When As on N's site next to Li on Ga's site in wurtzite GaN (P63mc) (charge +1, spin 1/2, about C1 symmetry, nucleus: Li with 3 N at 1.89 to 2.06 Å, 1 As at 2.32 Å and 3 Ga at 2.41 to 2.58 Å, part of the defect, 2.32 Å from the atom with the most spin) is calculated with DD-PBE0 on HSE06 geometries (remark: a lower, rearranged state exists; the sign means little, as η is near 1), the quadrupole coupling eQVzz/h of ⁷Li is 0.36 MHz.